First-principles data

Compound; Space group; Functional; Result
MgMnIr4Ga2; P4/mmm; r²SCAN; "average QTAIM atomic volume of Mg 4.6 Å3; average QTAIM atomic volume of Mn 9.1 Å3; average QTAIM atomic volume of Ir 19.3 Å3; average QTAIM atomic volume of Ga 10.2 Å3"
Mn4RhS8; C2/m; r²SCAN; "average QTAIM atomic volume of Mn 9.6 Å3; average QTAIM atomic volume of Rh 14.2 Å3; average QTAIM atomic volume of S 22.0 Å3"